InGaZnO4 (amorphous, OH coverage 6.9 nm⁻²), reaction OH* + MeOH → OMe* + H2O (surface group's replacement), simulation cell of area 1.16 nm² by transition-state theory on rev-vdW-DF2//r²SCAN+rVV10 (remark: not checked against measurements; one patch of a glass that a learned potential made; the barrier may be largely the molecule's release from another site; the products lie above the transition state) => log10 of the barrier-crossing rate in s⁻¹ per vacant site from the gas phase at 100 °C and 1 Torr 3.2, log10 of the barrier-crossing rate in s⁻¹ per vacant site from the gas phase at 200 °C and 1 Torr 2.5, log10 of the barrier-crossing rate in s⁻¹ per vacant site from the gas phase at 300 °C and 1 Torr 2.0, log10 of the barrier-crossing rate in s⁻¹ per vacant site from the gas phase at 400 °C and 1 Torr 1.7, log10(k_f/s⁻¹) at 100 °C starting from the adsorbed pre-reaction complex 3.5, log10(k_f/s⁻¹) at 200 °C starting from the adsorbed pre-reaction complex 5.2
β-Si3N4(0001) functionalized with 6.0 NH2 and 6.0 NH per square nanometer, reaction N-Ti(NH2)(NMe2)2* + NH3 → N-Ti(NH2)2(NMe2)* + HNMe2 (co-reactant's ligand exchange; following N-H* + Ti(NMe2)4 → N-Ti(NMe2)3* + HNMe2 and then N-Ti(NMe2)3* + NH3 → N-Ti(NH2)(NMe2)2* + HNMe2; the grafted Ti is bonded to one NH of the surface), simulation cell of area 1.50 nm² by transition-state theory on r²SCAN+rVV10 (remark: this method missed its lab check on barriers) => log10 of the barrier-crossing rate in s⁻¹ per vacant site from the gas phase at 100 °C and 1 Torr -4.7, log10 of the barrier-crossing rate in s⁻¹ per vacant site from the gas phase at 200 °C and 1 Torr -3.2, log10 of the barrier-crossing rate in s⁻¹ per vacant site from the gas phase at 300 °C and 1 Torr -2.1, log10 of the barrier-crossing rate in s⁻¹ per vacant site from the gas phase at 400 °C and 1 Torr -1.4, log10(k_f/s⁻¹) at 100 °C starting from the adsorbed pre-reaction complex 1.1, log10(k_f/s⁻¹) at 200 °C starting from the adsorbed pre-reaction complex 3.5
ZrF4(100) in the β phase, ligand transfer F* + SiCl4 → Cl* + SiFCl3, which hands Cl to a top Zr atom (originally bonded to 6 F; already with 2 Cl in place of as many F), cell area 1.54 nm² by transition-state theory on RPBE//r²SCAN+rVV10 (remark: r2SCAN+rVV10 missed its lab check on barriers) => log10 r (r in s⁻¹ per free site) from the gas phase at 1 Torr, 150 °C -29.2, log10 r (r in s⁻¹ per free site) from the gas phase at 1 Torr, 250 °C -23.5, log10 r (r in s⁻¹ per free site) from the gas phase at 1 Torr, 350 °C -19.5
diamond(111) with one H on each top C atom, etch step (*C)3CH + CH3(g) → (*C)3C• + CH4(g) (CH3• taking H), in-plane cell area of 0.88 nm² by transition-state theory on HSE06-D3(BJ)//r²SCAN+rVV10 with a CCSD(T) cluster correction (remark: this method missed its lab check on barriers; semilocal DFT tends to lower or remove radicals' barriers) => log₁₀ of the barrier-crossing rate (s⁻¹ per free site) from the gas phase at 25 °C and 1 Torr -3.5, log₁₀ of the barrier-crossing rate (s⁻¹ per free site) from the gas phase at 250 °C and 1 Torr -0.4, log₁₀ of the barrier-crossing rate (s⁻¹ per free site) from the gas phase at 600 °C and 1 Torr 1.5
(2×1) phase of H-capped Si(001), reaction GeH3SiH3(g) + H* → GeH3* + SiH4(g) (exchange with a surface group; the molecule's Ge atom gives one of its own H atoms to the leaving group, and takes the surface's) at a surface Si atom, simulation cell of area 2.36 nm² by transition-state theory on HSE06-D3(BJ)//r²SCAN+rVV10 (remark: not checked against measurements) => log10 of the barrier-crossing rate in s⁻¹ per vacant site from the gas phase at 400 °C and 1 Torr -6.4, log10 of the barrier-crossing rate in s⁻¹ per vacant site from the gas phase at 600 °C and 1 Torr -4.3, log10 of the barrier-crossing rate in s⁻¹ per vacant site from the gas phase at 800 °C and 1 Torr -2.9, log10 of the barrier-crossing rate in s⁻¹ per vacant site from the gas phase at 1000 °C and 1 Torr -2.0, log10(k_f/s⁻¹) at 400 °C starting from the adsorbed pre-reaction complex 1.0, log10(k_f/s⁻¹) at 600 °C starting from the adsorbed pre-reaction complex 3.8
otherwise clean GaN(11-20) surface, reaction H2(g) + C2H5* → H* + C2H6(g) (exchange with a surface group; the molecule's H atom bonds to the surface group's C atom, and the rest of the molecule stays on the surface) at a surface Ga atom, N-H at a neighbouring site, 1.14 nm² periodic surface cell by transition-state theory on HSE06-D3(BJ)//r²SCAN+rVV10 (remark: not checked against measurements) => log10 r (r in s⁻¹ per free site), from the gas phase at 1 Torr and 700 °C -1.5, log10 r (r in s⁻¹ per free site), from the gas phase at 1 Torr and 900 °C -0.7, log10 r (r in s⁻¹ per free site), from the gas phase at 1 Torr and 1100 °C -0.1
monolayer MoS2 with a top-layer S vacancy fraction of 1/16, etch step SF4(g) → F (on 3 Mo) + SF3 (near the surface, with no covalent bond to it) (SF4 breaking its S-F bond), in-plane cell area of 1.40 nm² by transition-state theory on HSE06-D3(BJ)//r²SCAN+rVV10 (remark: not checked against measurements; the path was followed in a higher electronic state) => log₁₀ of the barrier-crossing rate (s⁻¹ per free site) from the gas phase at 25 °C and 1 Torr -5.9, log₁₀ of the barrier-crossing rate (s⁻¹ per free site) from the gas phase at 250 °C and 1 Torr -2.5, log₁₀ of the barrier-crossing rate (s⁻¹ per free site) from the gas phase at 600 °C and 1 Torr -0.5, log₁₀[k(25 °C)/s⁻¹] for reaction from the adsorbed complex -0.8, log₁₀[k(250 °C)/s⁻¹] for reaction from the adsorbed complex 4.9, log₁₀[k(600 °C)/s⁻¹] for reaction from the adsorbed complex 7.9
pristine Cu(110) surface, etch step CH3F(g) → CH3 (on 2 Cu) + F (on 2 Cu) (CH3F breaking its C-F bond), cell area 1.08 nm² by transition-state theory on RPBE//r²SCAN+rVV10 (remark: not checked against measurements; its electronic state is in doubt) => log10 r (r in s⁻¹ per free site) from the gas phase at 1 Torr, 25 °C -21.0, log10 r (r in s⁻¹ per free site) from the gas phase at 1 Torr, 250 °C -10.3, log10 r (r in s⁻¹ per free site) from the gas phase at 1 Torr, 600 °C -4.4
I-terminated Ge(100)-(2×1), one I per dimer atom, etch step (*Ge)2(*GeI)GeI + H2O(g) → (*Ge)2GeI(OH) + *GeHI (H2O breaking the Ge-Ge dimer bond), cell area 1.28 nm² by transition-state theory on HSE06-D3(BJ)//r²SCAN+rVV10 with a ωB97M-V cluster correction (remark: r2SCAN+rVV10 missed its lab check on barriers) => log10 r (r in s⁻¹ per free site) from the gas phase at 1 Torr, 25 °C -31.6, log10 r (r in s⁻¹ per free site) from the gas phase at 1 Torr, 250 °C -17.1, log10 r (r in s⁻¹ per free site) from the gas phase at 1 Torr, 600 °C -9.2, log10 of the rate coefficient in s⁻¹ for crossing the activation barrier from the adsorbed state, 25 °C -25.5, log10 of the rate coefficient in s⁻¹ for crossing the activation barrier from the adsorbed state, 250 °C -10.0
α-cristobalite SiO2(101) with 4.9 single silanols per nm², reaction O-Si(OH)(OEt)2* + H2O → O-Si(OH)2(OEt)* + EtOH (co-reactant's ligand exchange; following O-H* + Si(OEt)4 → O-Si(OEt)3* + EtOH and then O-Si(OEt)3* + H2O → O-Si(OH)(OEt)2* + EtOH; the grafted Si is bonded to one O of the surface), 1.63 nm² cell by transition-state theory on r²SCAN+rVV10 (remark: this method missed its lab check on barriers; a higher saddle may lie on the way) => log10 of the barrier-crossing rate in s⁻¹ per vacant site from the gas phase at 100 °C and 1 Torr -4.1, log10 of the barrier-crossing rate in s⁻¹ per vacant site from the gas phase at 200 °C and 1 Torr -3.0, log10 of the barrier-crossing rate in s⁻¹ per vacant site from the gas phase at 300 °C and 1 Torr -2.3, log10 of the barrier-crossing rate in s⁻¹ per vacant site from the gas phase at 400 °C and 1 Torr -1.8, log10(k_f/s⁻¹) at 100 °C starting from the adsorbed pre-reaction complex -3.1, log10(k_f/s⁻¹) at 200 °C starting from the adsorbed pre-reaction complex 0.0
otherwise clean InSb(110) surface, reaction H2(g) + CH3* → H* + CH4(g) (exchange with a surface group; the molecule's H atom bonds to the surface group's C atom, and the rest of the molecule stays on the surface) at a surface In atom, Sb-H at a neighbouring site, 1.80 nm² periodic surface cell by transition-state theory on HSE06-D3(BJ)//r²SCAN+rVV10 (remark: not checked against measurements) => log10 r (r in s⁻¹ per free site), from the gas phase at 1 Torr and 300 °C -8.4, log10 r (r in s⁻¹ per free site), from the gas phase at 1 Torr and 400 °C -6.7, log10 r (r in s⁻¹ per free site), from the gas phase at 1 Torr and 500 °C -5.5
Si0.5Ge0.5(100)-(2×1), with one F on each dimer atom, etch step F2(g) → F (on a further Ge and a further Si) + F (on the site's own Si), with the surface's Ge-Si parted (the first reaction of F2 near the Si-Ge dimer bond of (*Ge)2(*GeF)SiF), near the site: one Ge atom starts bonded to F at 1.74, Si at 2.40, Si at 2.41, Si at 2.46 Å, 1.22 nm² cell by transition-state theory on r²SCAN+rVV10 (remark: this method missed its lab check on barriers; another bond may react more easily; one random arrangement of the alloy; the saddle may be that of another motion) => log10 r (r in s⁻¹ per free site) from the gas phase at 1 Torr, 250 °C 4.7, log10 r (r in s⁻¹ per free site) from the gas phase at 1 Torr, 600 °C 4.5
clean (001) surface of GaAs in the c(4×4)α reconstruction, reaction Sb(CH3)3(g) → Sb(CH3)2* + CH3* (dissociative adsorption; Sb(CH3)2 goes to the Ga atom and CH3 to the As atom) at the two atoms of one dimer (bare Ga and bare As), dimer in the middle position of its block, in-plane cell area 1.28 nm² by transition-state theory on HSE06-D3(BJ)//r²SCAN+rVV10 (remark: r2SCAN+rVV10 missed its lab check on barriers; a lower path may exist) => log10 r (r in s⁻¹ per free site), from the gas phase at 1 Torr and 400 °C -4.9, log10 r (r in s⁻¹ per free site), from the gas phase at 1 Torr and 550 °C -3.3, log10 r (r in s⁻¹ per free site), from the gas phase at 1 Torr and 700 °C -2.1, lg(k/s⁻¹), adsorbed state → TS, at 400 °C -3.4, lg(k/s⁻¹), adsorbed state → TS, at 550 °C 0.0, lg(k/s⁻¹), adsorbed state → TS, at 700 °C 2.4
fluorinated anatase TiO2(101) at 10.3 F/nm², ligand transfer F* + AlCl(CH3)2 → CH3* + AlFCl(CH3), which hands CH3 to a top Ti atom (originally bonded to 4 O and 2 F), cell area 1.16 nm² by transition-state theory on RPBE//r²SCAN+rVV10 (remark: r2SCAN+rVV10 missed its lab check on barriers; a higher saddle may lie on the way; the path was followed in a higher electronic state) => log10 r (r in s⁻¹ per free site) from the gas phase at 1 Torr, 150 °C -14.6, log10 r (r in s⁻¹ per free site) from the gas phase at 1 Torr, 250 °C -12.0, log10 r (r in s⁻¹ per free site) from the gas phase at 1 Torr, 350 °C -10.2
(0001) surface of α-Al2O3, hydroxylated with 15.3 bridging OH per nm², reaction O-H* + Si3H8 → O-SiH2(SiH3)* + SiH4 (first ligand exchange), simulation cell of area 1.37 nm² by transition-state theory on r²SCAN+rVV10 (remark: this method missed its lab check on barriers) => log10 of the barrier-crossing rate in s⁻¹ per vacant site from the gas phase at 100 °C and 1 Torr -13.5, log10 of the barrier-crossing rate in s⁻¹ per vacant site from the gas phase at 200 °C and 1 Torr -10.7, log10 of the barrier-crossing rate in s⁻¹ per vacant site from the gas phase at 300 °C and 1 Torr -8.8, log10 of the barrier-crossing rate in s⁻¹ per vacant site from the gas phase at 400 °C and 1 Torr -7.5, log10(k_f/s⁻¹) at 100 °C starting from the adsorbed pre-reaction complex -7.7, log10(k_f/s⁻¹) at 200 °C starting from the adsorbed pre-reaction complex -3.6
bare (10-10)-oriented AlN substrate, etch step CH2F2(g) → CH2 (on 1 N) + 2 F (each on 1 Al), with the surface's Al-N formed, and Al-N parted (CH2F2 breaking its C-F bond), in-plane cell area of 0.93 nm² by transition-state theory on HSE06-D3(BJ)//r²SCAN+rVV10 (remark: not checked against measurements; crowded by its periodic images) => log₁₀ of the barrier-crossing rate (s⁻¹ per free site) from the gas phase at 250 °C and 1 Torr -0.6, log₁₀ of the barrier-crossing rate (s⁻¹ per free site) from the gas phase at 600 °C and 1 Torr 0.5, log₁₀[k(25 °C)/s⁻¹] for reaction from the adsorbed complex -4.5, log₁₀[k(250 °C)/s⁻¹] for reaction from the adsorbed complex 3.0, log₁₀[k(600 °C)/s⁻¹] for reaction from the adsorbed complex 7.0
bare 4H-SiC(11-20), etch step CHF3(g) → CF2 (on 1 C and 1 Si) + F (on 1 Si) + H (on 1 C) (CHF3 breaking its C-F bond), 1.07 nm² cell by transition-state theory on ωB97M-V//r²SCAN+rVV10 (remark: not checked against measurements; other bonds change too) => log10 r (r in s⁻¹ per free site) from the gas phase at 1 Torr, 250 °C 4.0, log10 r (r in s⁻¹ per free site) from the gas phase at 1 Torr, 600 °C 3.4, log10 of the rate coefficient in s⁻¹ for crossing the activation barrier from the adsorbed state, 25 °C 8.7, log10 of the rate coefficient in s⁻¹ for crossing the activation barrier from the adsorbed state, 250 °C 10.3, log10 of the rate coefficient in s⁻¹ for crossing the activation barrier from the adsorbed state, 600 °C 11.2
clean InP(110), reaction SbH3(g) → SbH2* + H* (dissociative adsorption; SbH2 goes to the In atom and H to the P atom) at two bonded surface atoms (bare In and bare P), 1.47 nm² cell by transition-state theory on HSE06-D3(BJ)//r²SCAN+rVV10 (remark: r2SCAN+rVV10 missed its lab check on barriers) => log10 of the barrier-crossing rate in s⁻¹ per vacant site from the gas phase at 400 °C and 1 Torr 1.2, log10 of the barrier-crossing rate in s⁻¹ per vacant site from the gas phase at 550 °C and 1 Torr 1.6, log10 of the barrier-crossing rate in s⁻¹ per vacant site from the gas phase at 700 °C and 1 Torr 1.8, log10(k_f/s⁻¹) at 400 °C starting from the adsorbed pre-reaction complex 5.5, log10(k_f/s⁻¹) at 550 °C starting from the adsorbed pre-reaction complex 6.8, log10(k_f/s⁻¹) at 700 °C starting from the adsorbed pre-reaction complex 7.8
pristine Re(0001) surface, etch step CHF3(g) → CHF2 (on 3 Re) + F (on 1 Re) (CHF3 breaking its C-F bond), cell area 1.05 nm² by transition-state theory on RPBE//r²SCAN+rVV10 (remark: not checked against measurements; a lower path may exist) => log10 r (r in s⁻¹ per free site) from the gas phase at 1 Torr, 25 °C -22.9, log10 r (r in s⁻¹ per free site) from the gas phase at 1 Torr, 250 °C -11.3, log10 r (r in s⁻¹ per free site) from the gas phase at 1 Torr, 600 °C -4.7
bare bixbyite Y2O3(111), etch step CH2F2(g) → CH2F (on 1 O and 1 Y) + F (on 3 Y) (CH2F2 breaking its C-F bond), 1.94 nm² cell by transition-state theory on HSE06-D3(BJ)//r²SCAN+rVV10 (remark: not checked against measurements) => log₁₀ of the barrier-crossing rate (s⁻¹ per free site) from the gas phase at 250 °C and 1 Torr -7.8, log₁₀ of the barrier-crossing rate (s⁻¹ per free site) from the gas phase at 600 °C and 1 Torr -3.5, log₁₀[k(25 °C)/s⁻¹] for reaction from the adsorbed complex -16.6, log₁₀[k(250 °C)/s⁻¹] for reaction from the adsorbed complex -3.8, log₁₀[k(600 °C)/s⁻¹] for reaction from the adsorbed complex 3.1
otherwise clean GaN(10-10) surface, reaction NH3(g) + CH3* → NH2* + CH4(g) (exchange with a surface group; the molecule's H atom bonds to the surface group's C atom, and the rest of the molecule stays on the surface) at a surface B atom next to N, N-H at a neighbouring site, 1.32 nm² periodic surface cell by transition-state theory on HSE06-D3(BJ)//r²SCAN+rVV10 (remark: not checked against measurements) => log10 r (r in s⁻¹ per free site), from the gas phase at 1 Torr and 700 °C 0.9, log10 r (r in s⁻¹ per free site), from the gas phase at 1 Torr and 900 °C 1.2, log10 r (r in s⁻¹ per free site), from the gas phase at 1 Torr and 1100 °C 1.5, lg(k/s⁻¹), adsorbed state → TS, at 700 °C 3.9, lg(k/s⁻¹), adsorbed state → TS, at 900 °C 5.6, lg(k/s⁻¹), adsorbed state → TS, at 1100 °C 6.8
(0001) facet of LaF3, ligand transfer F* + Ga(CH3)3 → CH3* + GaF(CH3)2, which hands CH3 to a top La atom (originally bonded to 9 F), cell area 1.33 nm² by transition-state theory on r²SCAN+rVV10 (remark: this method missed its lab check on barriers; a higher saddle may lie on the way; a lower path may exist; the products lie above the transition state) => log10 r (r in s⁻¹ per free site) from the gas phase at 1 Torr, 150 °C -9.6, log10 r (r in s⁻¹ per free site) from the gas phase at 1 Torr, 250 °C -8.0, log10 r (r in s⁻¹ per free site) from the gas phase at 1 Torr, 350 °C -6.8, log10 of the rate coefficient in s⁻¹ for crossing the activation barrier from the adsorbed state, 150 °C -8.7, log10 of the rate coefficient in s⁻¹ for crossing the activation barrier from the adsorbed state, 250 °C -4.7, log10 of the rate coefficient in s⁻¹ for crossing the activation barrier from the adsorbed state, 350 °C -2.1
H-covered InN(0001)-2×2 with N adatoms, reaction SiH4(g) + H* → SiH3* + H2(g) (exchange with a surface group; the molecule's Si atom gives one of its own H atoms to the leaving group, and takes the surface's) at a surface N adatom, 1.30 nm² cell by transition-state theory on HSE06-D3(BJ)//r²SCAN+rVV10 (remark: not checked against measurements; a higher saddle may lie on the way) => log10 r (r in s⁻¹ per free site), from the gas phase at 1 Torr and 400 °C -8.1, log10 r (r in s⁻¹ per free site), from the gas phase at 1 Torr and 550 °C -5.2, log10 r (r in s⁻¹ per free site), from the gas phase at 1 Torr and 700 °C -3.2, lg(k/s⁻¹), intermediate → TS, at 400 °C -11.7, lg(k/s⁻¹), intermediate → TS, at 550 °C -6.7, lg(k/s⁻¹), intermediate → TS, at 700 °C -3.3
pristine (111) facet of bixbyite-phase In2O3, etch step *InF2 + HF(g) → *InF2-F + H (on 1 O), where F is shared with In and In (HF splitting its H-F bond; once the site has reacted with 2 HF), in-plane cell area of 1.78 nm² by transition-state theory on rev-vdW-DF2//r²SCAN+rVV10 (remark: not checked against measurements; a lower path may exist) => log₁₀ of the barrier-crossing rate (s⁻¹ per free site) from the gas phase at 600 °C and 1 Torr -0.4, log₁₀[k(25 °C)/s⁻¹] for reaction from the adsorbed complex -13.5, log₁₀[k(250 °C)/s⁻¹] for reaction from the adsorbed complex -2.4, log₁₀[k(600 °C)/s⁻¹] for reaction from the adsorbed complex 3.5
bare wurtzite ZnO(10-10), reaction H2 → H* + H* (dissociative adsorption), simulation cell of area 1.34 nm² by transition-state theory on RPBE//r²SCAN+rVV10 (remark: r2SCAN+rVV10 missed its lab check on barriers) => log10 of the barrier-crossing rate in s⁻¹ per vacant site from the gas phase at 100 °C and 1 Torr 0.1, log10 of the barrier-crossing rate in s⁻¹ per vacant site from the gas phase at 200 °C and 1 Torr 0.8, log10 of the barrier-crossing rate in s⁻¹ per vacant site from the gas phase at 300 °C and 1 Torr 1.2, log10 of the barrier-crossing rate in s⁻¹ per vacant site from the gas phase at 400 °C and 1 Torr 1.5
hydroxylated monoclinic HfO2(-111) with 2.3×10¹⁴ cm⁻² terminal and 2.3×10¹⁴ cm⁻² bridging OH groups, reaction O-W(NtBu)2(NMe2)* + H2O → O-W(NtBu)2(OH)* + HNMe2 (co-reactant's ligand exchange; following O-H* + W(NtBu)2(NMe2)2 → O-W(NtBu)2(NMe2)* + HNMe2; the grafted W is bonded to two O of the surface), surface supercell of 1.31 nm² by transition-state theory on ωB97M-V//r²SCAN+rVV10 (remark: r2SCAN+rVV10 missed its lab check on barriers; a higher saddle may lie on the way; the barrier may be largely the molecule's release from another site) => log10 r (r in s⁻¹ per free site), from the gas phase at 1 Torr and 300 °C -4.9, log10 r (r in s⁻¹ per free site), from the gas phase at 1 Torr and 400 °C -3.7, lg(k/s⁻¹), adsorbed state → TS, at 100 °C -14.8, lg(k/s⁻¹), adsorbed state → TS, at 200 °C -8.7, lg(k/s⁻¹), adsorbed state → TS, at 300 °C -4.7, lg(k/s⁻¹), adsorbed state → TS, at 400 °C -1.9
CaF2(111), ligand transfer F* + SiHCl(CH3)2 → Cl* + SiHF(CH3)2, which hands Cl to a top Ca atom (originally bonded to 7 F), 1.52 nm² cell by transition-state theory on rev-vdW-DF2//r²SCAN+rVV10 (remark: r2SCAN+rVV10 missed its lab check on barriers; a barrierless path may exist; a lower path may exist) => log10 r (r in s⁻¹ per free site) from the gas phase at 1 Torr, 150 °C -4.3, log10 r (r in s⁻¹ per free site) from the gas phase at 1 Torr, 250 °C -3.4, log10 r (r in s⁻¹ per free site) from the gas phase at 1 Torr, 350 °C -2.8, log10 of the rate coefficient in s⁻¹ for crossing the activation barrier from the adsorbed state, 150 °C 3.9, log10 of the rate coefficient in s⁻¹ for crossing the activation barrier from the adsorbed state, 250 °C 5.3, log10 of the rate coefficient in s⁻¹ for crossing the activation barrier from the adsorbed state, 350 °C 6.3